DFT results

1. F₈HgLi₂Mg in Cmmm: DFT-r2SCAN electric field gradient asymmetry η at the lithium nucleus 0.29
2. FeRu₄Zr₅ in P4/mmm: r2SCAN with spin–orbit coupling MAE density -0.037 MJ/m³, E_MCA -0.040 meV per magnetic atom
3. ordered MgSe₀.₇₅S₀.₂₅ in R3m: r2SCAN+rVV10 phonon contribution to the Helmholtz free energy (T = 298 K) -9 meV per atom
4. CuNiPd₆ in P4/mmm: DFT-r2SCAN DOS spin polarization at E_F -37 %
5. Y3TaO7 in C2221, W on Ta's site: r2SCAN with HSE06 band edges (remark: further charges may be stable) PL FWHM (300 K, hole capture, initial charge 0) 0.70 eV
6. Cd2ZnTe3 in Cc: r2SCAN+rVV10 single-axis rms displacement u_rms (Cd, 298 K) 0.148 Å, single-axis rms displacement u_rms (Zn, 298 K) 0.136 Å, single-axis rms displacement u_rms (Te, 298 K) 0.123 Å
7. Ba₂F₂MnSe₂ in P4̄m2: r2SCAN with spin–orbit coupling MAE density 0.031 MJ/m³, E_MCA 0.032 meV per magnetic atom
8. Zn2Sn2SbP3 in C2: r2SCAN+rVV10 and r2SCAN effective mass of the hole polaron 0.25 m_e
9. C15 Laves phase CeMg₂: DFT-r2SCAN energy above the convex hull 20 meV per atom
10. Y2Co5Ni12 in R-3m: r2SCAN with spin–orbit coupling orbital magnetic moment of yttrium with spins along c -0.009 μB, orbital moment per Y atom (M ∥ a) -0.010 μB
11. Al₂CoHf₂Ir₂Mg in P4̄m2: r2SCAN with spin–orbit coupling orbital moment per Co atom (M ∥ a) 0.048 μB
12. CoRhV in Cm: r2SCAN with spin–orbit coupling MAE density 0.0089 MJ/m³, E_MCA 0.0010 meV per magnetic atom
13. Br₈Fe₂Na in P1̄: r2SCAN+U+rVV10 shifted to the HSE06 gap calculated onset energy in excess of the band gap E_g 0.08 eV, E_onset (direct absorption, α = 10/μm) 1.79 eV, α at 589 nm (direct transitions only) 7.7 per μm, photovoltaic efficiency limit of a 0.5 μm film from direct optical transitions 29.5 %
14. Ge3O4 in P42/mbc, S on O's site, site 8g at 0.33 0.83 0.25, in the growth that favours it most: r2SCAN with HSE06 band edges (remark: further charges may be stable) defect formation energy of the +1 charge state for E_F at the valence band edge 0.77 eV
15. Au₃F₁₂Y in R3̄c: DFT-r2SCAN principal EFG component V_zz at the Au site -20.7 ×10²¹ V/m², electric field gradient asymmetry η at the gold nucleus 0.14, size of the Au NMR quadrupolar coupling C_Q 274 MHz, position of the highest-frequency peak in the gold NQR spectrum 137 MHz
16. BaMgPtAg in R3m: DFT-r2SCAN principal EFG component V_zz at the Pt site 14.0 ×10²¹ V/m², electric field gradient asymmetry η at the platinum nucleus 0.00